Simulation summary

gaseous Si3Cl8, name: octachlorotrisilane | G0W0@ωB97X-D3(BJ)//ωB97X-D3(BJ) | binding energy of occupied level 1 (counted from the highest, with levels of like energy grouped): 10.3 eV | binding energy of occupied level 2 (counted from the highest, with levels of like energy grouped): 11.7 eV | binding energy of occupied level 3 (counted from the highest, with levels of like energy grouped): 12.1 eV | binding energy of occupied level 4 (counted from the highest, with levels of like energy grouped): 12.3 eV | binding energy of occupied level 5 (counted from the highest, with levels of like energy grouped): 12.6 eV | binding energy of occupied level 6 (counted from the highest, with levels of like energy grouped): 13.0 eV
gaseous GeCl2(NMe3), name: dichloro(trimethylamine)germanium | G0W0@ωB97X-D3(BJ)//ωB97X-D3(BJ) | binding energy of occupied level 1 (counted from the highest, with levels of like energy grouped): 8.9 eV | binding energy of occupied level 2 (counted from the highest, with levels of like energy grouped): 10.5 eV | binding energy of occupied level 3 (counted from the highest, with levels of like energy grouped): 10.8 eV | binding energy of occupied level 4 (counted from the highest, with levels of like energy grouped): 10.9 eV | binding energy of occupied level 5 (counted from the highest, with levels of like energy grouped): 11.5 eV | binding energy of occupied level 6 (counted from the highest, with levels of like energy grouped): 11.9 eV
gaseous SiMe(NEt2), name: (diethylamido)(methyl)silicon | G0W0@ωB97X-D3(BJ)//ωB97X-D3(BJ) | binding energy of occupied level 1 (counted from the highest, with levels of like energy grouped): 8.1 eV | binding energy of occupied level 2 (counted from the highest, with levels of like energy grouped): 9.2 eV | binding energy of occupied level 3 (counted from the highest, with levels of like energy grouped): 11.4 eV | binding energy of occupied level 4 (counted from the highest, with levels of like energy grouped): 12.5 eV | binding energy of occupied level 5 (counted from the highest, with levels of like energy grouped): 12.7 eV | binding energy of occupied level 6 (counted from the highest, with levels of like energy grouped): 13.3 eV
gaseous RuCl2(OH), name: dichloro(hydroxo)ruthenium | G0W0@ωB97X-D3(BJ)//ωB97X-D3(BJ) (remark: not checked against measurements; a ground state's spin is unsure) | binding energy of occupied level 1 (counted from the highest, with levels of like energy grouped): 9.6 eV | binding energy of occupied level 2 (counted from the highest, with levels of like energy grouped): 10.4 eV | binding energy of occupied level 3 (counted from the highest, with levels of like energy grouped): 10.6 eV | binding energy of occupied level 4 (counted from the highest, with levels of like energy grouped): 11.2 eV | binding energy of occupied level 5 (counted from the highest, with levels of like energy grouped): 11.3 eV | binding energy of occupied level 6 (counted from the highest, with levels of like energy grouped): 11.8 eV
gaseous RhCp(CNMe), name: (cyclopentadienyl)(methyl isocyanide)rhodium | G0W0@ωB97X-D3(BJ)//ωB97X-D3(BJ) (remark: not checked against measurements; a ground state's spin is unsure) | binding energy of occupied level 1 (counted from the highest, with levels of like energy grouped): 6.2 eV | binding energy of occupied level 2 (counted from the highest, with levels of like energy grouped): 6.6 eV | binding energy of occupied level 3 (counted from the highest, with levels of like energy grouped): 7.2 eV | binding energy of occupied level 4 (counted from the highest, with levels of like energy grouped): 7.7 eV | binding energy of occupied level 5 (counted from the highest, with levels of like energy grouped): 7.9 eV | binding energy of occupied level 6 (counted from the highest, with levels of like energy grouped): 8.1 eV
gaseous PMe2(NHtBu), name: (tert-butylamino)dimethylphosphine | G0W0@ωB97X-D3(BJ)//ωB97X-D3(BJ) | binding energy of occupied level 1 (counted from the highest, with levels of like energy grouped): 8.6 eV | binding energy of occupied level 2 (counted from the highest, with levels of like energy grouped): 8.8 eV | binding energy of occupied level 3 (counted from the highest, with levels of like energy grouped): 11.6 eV | binding energy of occupied level 4 (counted from the highest, with levels of like energy grouped): 12.3 eV | binding energy of occupied level 5 (counted from the highest, with levels of like energy grouped): 12.4 eV | binding energy of occupied level 6 (counted from the highest, with levels of like energy grouped): 13.2 eV
gaseous TiF2(OH)2, name: difluorodihydroxotitanium | G0W0@ωB97X-D3(BJ)//ωB97X-D3(BJ) (remark: not checked against measurements) | binding energy of occupied level 1 (counted from the highest, with levels of like energy grouped): 12.7 eV | binding energy of occupied level 2 (counted from the highest, with levels of like energy grouped): 13.1 eV | binding energy of occupied level 3 (counted from the highest, with levels of like energy grouped): 13.5 eV | binding energy of occupied level 4 (counted from the highest, with levels of like energy grouped): 14.6 eV | binding energy of occupied level 5 (counted from the highest, with levels of like energy grouped): 15.2 eV | binding energy of occupied level 6 (counted from the highest, with levels of like energy grouped): 15.7 eV
gaseous VO(OMe), name: methoxooxovanadium | G0W0@ωB97X-D3(BJ)//ωB97X-D3(BJ) (remark: not checked against measurements) | binding energy of occupied level 1 (counted from the highest, with levels of like energy grouped): 8.5 eV | binding energy of occupied level 2 (counted from the highest, with levels of like energy grouped): 10.5 eV | binding energy of occupied level 3 (counted from the highest, with levels of like energy grouped): 11.3 eV | binding energy of occupied level 4 (counted from the highest, with levels of like energy grouped): 11.7 eV | binding energy of occupied level 5 (counted from the highest, with levels of like energy grouped): 15.4 eV | binding energy of occupied level 6 (counted from the highest, with levels of like energy grouped): 15.5 eV
gaseous ZrClBr2, name: dibromochlorozirconium | G0W0@ωB97X-D3(BJ)//ωB97X-D3(BJ) (remark: not checked against measurements) | binding energy of occupied level 1 (counted from the highest, with levels of like energy grouped): 8.1 eV | binding energy of occupied level 2 (counted from the highest, with levels of like energy grouped): 11.1 eV | binding energy of occupied level 3 (counted from the highest, with levels of like energy grouped): 11.5 eV | binding energy of occupied level 4 (counted from the highest, with levels of like energy grouped): 11.9 eV | binding energy of occupied level 5 (counted from the highest, with levels of like energy grouped): 12.5 eV | binding energy of occupied level 6 (counted from the highest, with levels of like energy grouped): 12.5 eV
gaseous Hf(OMe)4, name: tetramethoxohafnium | G0W0@ωB97X-D3(BJ)//ωB97X-D3(BJ) (remark: not checked against measurements) | binding energy of occupied level 1 (counted from the highest, with levels of like energy grouped): 10.0 eV | binding energy of occupied level 2 (counted from the highest, with levels of like energy grouped): 10.6 eV | binding energy of occupied level 3 (counted from the highest, with levels of like energy grouped): 11.2 eV | binding energy of occupied level 4 (counted from the highest, with levels of like energy grouped): 15.1 eV | binding energy of occupied level 5 (counted from the highest, with levels of like energy grouped): 15.2 eV | binding energy of occupied level 6 (counted from the highest, with levels of like energy grouped): 15.4 eV
gaseous Ir(acac)2, name: bis(acetylacetonato)iridium | G0W0@ωB97X-D3(BJ)//ωB97X-D3(BJ) (remark: not checked against measurements) | binding energy of occupied level 1 (counted from the highest, with levels of like energy grouped): 7.0 eV | binding energy of occupied level 2 (counted from the highest, with levels of like energy grouped): 7.3 eV | binding energy of occupied level 3 (counted from the highest, with levels of like energy grouped): 7.3 eV | binding energy of occupied level 4 (counted from the highest, with levels of like energy grouped): 7.5 eV | binding energy of occupied level 5 (counted from the highest, with levels of like energy grouped): 7.6 eV | binding energy of occupied level 6 (counted from the highest, with levels of like energy grouped): 7.8 eV
gaseous LaEt2(NH2), name: amidodiethyllanthanum | G0W0@ωB97X-D3(BJ)//ωB97X-D3(BJ) (remark: not checked against measurements) | binding energy of occupied level 1 (counted from the highest, with levels of like energy grouped): 7.6 eV | binding energy of occupied level 2 (counted from the highest, with levels of like energy grouped): 7.7 eV | binding energy of occupied level 3 (counted from the highest, with levels of like energy grouped): 8.6 eV | binding energy of occupied level 4 (counted from the highest, with levels of like energy grouped): 11.0 eV | binding energy of occupied level 5 (counted from the highest, with levels of like energy grouped): 12.1 eV | binding energy of occupied level 6 (counted from the highest, with levels of like energy grouped): 12.7 eV
gaseous MoHF2, name: difluorohydridomolybdenum | G0W0@ωB97X-D3(BJ)//ωB97X-D3(BJ) (remark: not checked against measurements) | binding energy of occupied level 1 (counted from the highest, with levels of like energy grouped): 9.4 eV | binding energy of occupied level 2 (counted from the highest, with levels of like energy grouped): 9.7 eV | binding energy of occupied level 3 (counted from the highest, with levels of like energy grouped): 10.2 eV | binding energy of occupied level 4 (counted from the highest, with levels of like energy grouped): 12.1 eV | binding energy of occupied level 5 (counted from the highest, with levels of like energy grouped): 12.5 eV | binding energy of occupied level 6 (counted from the highest, with levels of like energy grouped): 14.9 eV
gaseous PdF4, name: palladium tetrafluoride | G0W0@ωB97X-D3(BJ)//ωB97X-D3(BJ) (remark: not checked against measurements) | binding energy of occupied level 1 (counted from the highest, with levels of like energy grouped): 13.4 eV | binding energy of occupied level 2 (counted from the highest, with levels of like energy grouped): 13.9 eV | binding energy of occupied level 3 (counted from the highest, with levels of like energy grouped): 14.0 eV | binding energy of occupied level 4 (counted from the highest, with levels of like energy grouped): 14.3 eV | binding energy of occupied level 5 (counted from the highest, with levels of like energy grouped): 14.5 eV | binding energy of occupied level 6 (counted from the highest, with levels of like energy grouped): 14.7 eV
gaseous GeH(NMe2)2, name: bis(dimethylamido)hydridogermanium | G0W0@ωB97X-D3(BJ)//ωB97X-D3(BJ) (remark: not checked against measurements) | binding energy of occupied level 1 (counted from the highest, with levels of like energy grouped): 7.0 eV | binding energy of occupied level 2 (counted from the highest, with levels of like energy grouped): 8.1 eV | binding energy of occupied level 3 (counted from the highest, with levels of like energy grouped): 8.6 eV | binding energy of occupied level 4 (counted from the highest, with levels of like energy grouped): 8.9 eV | binding energy of occupied level 5 (counted from the highest, with levels of like energy grouped): 9.8 eV | binding energy of occupied level 6 (counted from the highest, with levels of like energy grouped): 11.6 eV
gaseous RuF(CO), name: carbonylfluororuthenium | G0W0@ωB97X-D3(BJ)//ωB97X-D3(BJ) (remark: not checked against measurements) | binding energy of occupied level 1 (counted from the highest, with levels of like energy grouped): 9.4 eV | binding energy of occupied level 2 (counted from the highest, with levels of like energy grouped): 9.5 eV | binding energy of occupied level 3 (counted from the highest, with levels of like energy grouped): 10.5 eV | binding energy of occupied level 4 (counted from the highest, with levels of like energy grouped): 11.9 eV | binding energy of occupied level 5 (counted from the highest, with levels of like energy grouped): 12.8 eV | binding energy of occupied level 6 (counted from the highest, with levels of like energy grouped): 13.2 eV
gaseous Co(EtCp)H, name: (ethylcyclopentadienyl)hydridocobalt | G0W0@ωB97X-D3(BJ)//ωB97X-D3(BJ) (remark: not checked against measurements) | binding energy of occupied level 1 (counted from the highest, with levels of like energy grouped): 8.2 eV | binding energy of occupied level 2 (counted from the highest, with levels of like energy grouped): 8.5 eV | binding energy of occupied level 3 (counted from the highest, with levels of like energy grouped): 8.8 eV | binding energy of occupied level 4 (counted from the highest, with levels of like energy grouped): 9.2 eV | binding energy of occupied level 5 (counted from the highest, with levels of like energy grouped): 9.5 eV | binding energy of occupied level 6 (counted from the highest, with levels of like energy grouped): 9.6 eV
gaseous NbO2Cl, name: chlorodioxoniobium | G0W0@ωB97X-D3(BJ)//ωB97X-D3(BJ) (remark: not checked against measurements) | binding energy of occupied level 1 (counted from the highest, with levels of like energy grouped): 11.3 eV | binding energy of occupied level 2 (counted from the highest, with levels of like energy grouped): 11.7 eV | binding energy of occupied level 3 (counted from the highest, with levels of like energy grouped): 11.9 eV | binding energy of occupied level 4 (counted from the highest, with levels of like energy grouped): 12.3 eV | binding energy of occupied level 5 (counted from the highest, with levels of like energy grouped): 12.8 eV | binding energy of occupied level 6 (counted from the highest, with levels of like energy grouped): 13.5 eV
gaseous (SiMe2OMe)2O, name: 1,3-dimethoxytetramethyldisiloxane | G0W0@ωB97X-D3(BJ)//ωB97X-D3(BJ) | binding energy of occupied level 1 (counted from the highest, with levels of like energy grouped): 10.3 eV | binding energy of occupied level 2 (counted from the highest, with levels of like energy grouped): 10.4 eV | binding energy of occupied level 3 (counted from the highest, with levels of like energy grouped): 10.8 eV | binding energy of occupied level 4 (counted from the highest, with levels of like energy grouped): 11.1 eV | binding energy of occupied level 5 (counted from the highest, with levels of like energy grouped): 11.5 eV | binding energy of occupied level 6 (counted from the highest, with levels of like energy grouped): 11.7 eV
gaseous SiH4, name: silane | G0W0@ωB97X-D3(BJ)//ωB97X-D3(BJ) | binding energy of occupied level 1 (counted from the highest, with levels of like energy grouped): 12.9 eV | binding energy of occupied level 2 (counted from the highest, with levels of like energy grouped): 18.6 eV
gaseous WCp(CO)(NO), name: carbonyl(cyclopentadienyl)(nitrosyl)tungsten | G0W0@ωB97X-D3(BJ)//ωB97X-D3(BJ) (remark: not checked against measurements; a ground state's spin is unsure) | binding energy of occupied level 1 (counted from the highest, with levels of like energy grouped): 7.1 eV | binding energy of occupied level 2 (counted from the highest, with levels of like energy grouped): 7.8 eV | binding energy of occupied level 3 (counted from the highest, with levels of like energy grouped): 8.0 eV | binding energy of occupied level 4 (counted from the highest, with levels of like energy grouped): 10.0 eV | binding energy of occupied level 5 (counted from the highest, with levels of like energy grouped): 10.3 eV | binding energy of occupied level 6 (counted from the highest, with levels of like energy grouped): 13.7 eV
gaseous Al(SiH3)2, name: bis(silyl)aluminium | G0W0@ωB97X-D3(BJ)//ωB97X-D3(BJ) (remark: not checked against measurements) | binding energy of occupied level 1 (counted from the highest, with levels of like energy grouped): 7.5 eV | binding energy of occupied level 2 (counted from the highest, with levels of like energy grouped): 9.2 eV | binding energy of occupied level 3 (counted from the highest, with levels of like energy grouped): 9.5 eV | binding energy of occupied level 4 (counted from the highest, with levels of like energy grouped): 12.3 eV | binding energy of occupied level 5 (counted from the highest, with levels of like energy grouped): 12.4 eV | binding energy of occupied level 6 (counted from the highest, with levels of like energy grouped): 12.4 eV
gaseous Nb(O)Et3, name: triethyloxoniobium | G0W0@ωB97X-D3(BJ)//ωB97X-D3(BJ) (remark: not checked against measurements) | binding energy of occupied level 1 (counted from the highest, with levels of like energy grouped): 9.5 eV | binding energy of occupied level 2 (counted from the highest, with levels of like energy grouped): 11.7 eV | binding energy of occupied level 3 (counted from the highest, with levels of like energy grouped): 11.8 eV | binding energy of occupied level 4 (counted from the highest, with levels of like energy grouped): 12.5 eV | binding energy of occupied level 5 (counted from the highest, with levels of like energy grouped): 12.8 eV | binding energy of occupied level 6 (counted from the highest, with levels of like energy grouped): 12.9 eV
gaseous YCl3(py), name: trichloro(pyridine)yttrium | G0W0@ωB97X-D3(BJ)//ωB97X-D3(BJ) (remark: not checked against measurements) | binding energy of occupied level 1 (counted from the highest, with levels of like energy grouped): 10.9 eV | binding energy of occupied level 2 (counted from the highest, with levels of like energy grouped): 11.1 eV | binding energy of occupied level 3 (counted from the highest, with levels of like energy grouped): 11.1 eV | binding energy of occupied level 4 (counted from the highest, with levels of like energy grouped): 11.2 eV | binding energy of occupied level 5 (counted from the highest, with levels of like energy grouped): 11.7 eV | binding energy of occupied level 6 (counted from the highest, with levels of like energy grouped): 12.0 eV